| Formula | System | Method | Shortest bond from adsorbate Si to surface Ru [Å] |
|---|---|---|---|
| SiH4/(2×2)-O/Ru(0001) with a quarter monolayer of hcp-site O | coverage 0.99 per nm², reacted: split into SiH2 (on Ru) and 2 × H (on Ru), 2 Si-H bonds opened | vdW-DF2 | 2.38 |